First-principles data

Crystal, Space group, Functional, Remark, Mean distance d_avg of the 6 nearest atoms from the Fe site [Å]
NaFeHfTe4, Cm, r²SCAN, doubtful, 2.725